r2SCAN predicts that a Sr-on-Nb substitution in ζ-Nb2O5 has a r_min(Sr–O), charge state q = +3 of 2.32 angstrom, a displacement of Sr from the lattice site in charge state +3 of 0.40 angstrom, a r_min(Sr–O), charge state q = +1 of 2.33 angstrom, a displacement of Sr from the lattice site in charge state +1 of 0.54 angstrom, a r_min(Sr–O), charge state q = 0 of 2.33 angstrom and a displacement of Sr from the lattice site in charge state 0 of 0.47 angstrom.